In the lab, Zr0.5Ti0.5O2 (orthorhombic, Pbcn) shows a density of 5.15 g/cm³ (theoretical density from unit cell).
Q: What does r2SCAN+rVV10 give for ordered Zr0.5Ti0.5O2 (Pc, No. 7)?
A: The crystallographic density Dx is 5.17 g cm⁻³, the signed distance to the hull of all other phases (positive above) is 16 meV atom⁻¹ and the cohesive energy of the solid is 7.29 eV/atom.

Task: estimate the DFT-LDA result for Ti3TlN (Pm-3m, No. 221).
Answer: crystallographic density Dx 8.60 g cm⁻³, signed distance to the hull of all other phases (positive above) 18 meV atom⁻¹ and total DOS at the Fermi energy 0.68 per eV per atom

Q: What does r2SCAN meta-GGA give for Li3BaYMg2Sb4 (P3m1, No. 156)?
A: The crystallographic density Dx is 4.44 g cm⁻³, the signed distance to the hull of all other phases (positive above) is 40 meV atom⁻¹ and the cohesive energy of the solid is 3.15 eV/atom.

Q: What does r2SCAN meta-GGA give for Ti23N40 (I4/mmm, No. 139)?
A: The crystallographic density Dx is 4.14 g cm⁻³, the cohesive energy of the solid is 6.08 eV/atom and the total DOS at the Fermi energy is 0.409 per eV per atom.

Task: estimate the r2SCAN+U result for Nd3Ni2Sb3O14 (C2).
Answer: crystallographic density Dx 6.73 g cm⁻³ and signed distance to the hull of all other phases (positive above) -2 meV atom⁻¹

Q: What does r2SCAN meta-GGA give for WIrB4 (Pmma)?
A: The crystallographic density Dx is 12.47 g cm⁻³, the signed distance to the hull of all other phases (positive above) is 11 meV atom⁻¹, the cohesive energy of the solid is 6.93 eV/atom and the total DOS at the Fermi energy is 0.24 per eV per atom.

Q: What does r2SCAN meta-GGA give for LaLu3Pd2 (P4/mmm)?
A: The crystallographic density Dx is 9.87 g cm⁻³, the signed distance to the hull of all other phases (positive above) is 49 meV atom⁻¹, the cohesive energy of the solid is 4.78 eV/atom and the total DOS at the Fermi energy is 0.88 per eV per atom.

Q: What does r2SCAN+U give for FeF5 (I4/m, No. 87)?
A: The crystallographic density Dx is 3.20 g cm⁻³ and the total DOS at the Fermi energy is 0.747 per eV per atom.

Task: estimate the r2SCAN+rVV10 result for B6As2P (Fddd, No. 70).
Answer: crystallographic density Dx 3.70 g cm⁻³, signed distance to the hull of all other phases (positive above) 51 meV atom⁻¹ and cohesive energy of the solid 5.48 eV/atom

Q: What does HSEsol give for double half-Heusler Ti2FeNiSb2 (I-42d)?
A: The crystallographic density Dx is 7.48 g cm⁻³ and the signed distance to the hull of all other phases (positive above) is -22 meV atom⁻¹.

Q: What does r2SCAN meta-GGA give for Cu3MoO6 (Pa-3, No. 205)?
A: The crystallographic density Dx is 5.47 g cm⁻³, the signed distance to the hull of all other phases (positive above) is 23 meV atom⁻¹ and the cohesive energy of the solid is 4.71 eV/atom.

Task: estimate the r2SCAN meta-GGA result for CsY2Ag3Te5 (Cmcm, No. 63).
Answer: crystallographic density Dx 6.05 g cm⁻³, signed distance to the hull of all other phases (positive above) -12 meV atom⁻¹ and cohesive energy of the solid 3.69 eV/atom

Q: What does r2SCAN meta-GGA give for bismuth oxytelluride (Bi2O2Te) (I4/mmm, No. 139)?
A: The crystallographic density Dx is 9.43 g cm⁻³, the signed distance to the hull of all other phases (positive above) is -7 meV atom⁻¹ and the cohesive energy of the solid is 3.46 eV/atom.

Task: estimate the r2SCAN+U result for Cu8Co7AlO16 (R-3m, No. 166).
Answer: crystallographic density Dx 6.34 g cm⁻³ and signed distance to the hull of all other phases (positive above) -2 meV atom⁻¹

Q: What does r2SCAN meta-GGA give for CsBa2SiO4F (I4/mcm)?
A: The crystallographic density Dx is 5.45 g cm⁻³, the signed distance to the hull of all other phases (positive above) is 61 meV atom⁻¹ and the cohesive energy of the solid is 5.50 eV/atom.

When GeSe (Pnma) is measured, the density is 5.6 g/cm³.
Task: estimate the rev-vdW-DF2 result for germanium(II) selenide (GeSe) (Cmcm, No. 63).
Answer: crystallographic density Dx 5.55 g cm⁻³ and signed distance to the hull of all other phases (positive above) 11 meV atom⁻¹

Task: estimate the r2SCAN meta-GGA result for Sc3InO6 (R-3).
Answer: crystallographic density Dx 4.68 g cm⁻³, signed distance to the hull of all other phases (positive above) 57 meV atom⁻¹ and cohesive energy of the solid 6.45 eV/atom

Q: What does r2SCAN meta-GGA give for SrCdO2 (I41/amd, No. 141)?
A: The crystallographic density Dx is 6.41 g cm⁻³, the signed distance to the hull of all other phases (positive above) is 12 meV atom⁻¹ and the cohesive energy of the solid is 4.25 eV/atom.

Task: estimate the r2SCAN meta-GGA result for GeAsPo3 (P21/m, No. 11).
Answer: crystallographic density Dx 8.10 g cm⁻³, signed distance to the hull of all other phases (positive above) 165 meV atom⁻¹, cohesive energy of the solid 2.53 eV/atom and total DOS at the Fermi energy 0.43 per eV per atom

Task: estimate the r2SCAN+U result for Cu3VO6 (Cmc21).
Answer: crystallographic density Dx 4.47 g cm⁻³ and signed distance to the hull of all other phases (positive above) 87 meV atom⁻¹

Q: What does r2SCAN+rVV10 give for SiO(SeO3) (P21, No. 4)?
A: The crystallographic density Dx is 3.32 g cm⁻³, the signed distance to the hull of all other phases (positive above) is 56 meV atom⁻¹ and the cohesive energy of the solid is 4.97 eV/atom.

Task: estimate the r2SCAN meta-GGA result for bismuth zirconate (Bi2Zr2O7) (P212121, No. 19).
Answer: crystallographic density Dx 7.17 g cm⁻³, signed distance to the hull of all other phases (positive above) 24 meV atom⁻¹ and cohesive energy of the solid 5.86 eV/atom

Task: estimate the DFT (PBEsol) result for Mg2CoB6 (Pmma, No. 51).
Answer: crystallographic density Dx 3.69 g cm⁻³, signed distance to the hull of all other phases (positive above) 28 meV atom⁻¹ and total DOS at the Fermi energy 0.18 per eV per atom

Q: What does r2SCAN+rVV10 give for Na3Ba2SrTi3Ta3O18 (P3m1, No. 156)?
A: The crystallographic density Dx is 6.32 g cm⁻³, the signed distance to the hull of all other phases (positive above) is 28 meV atom⁻¹ and the cohesive energy of the solid is 6.55 eV/atom.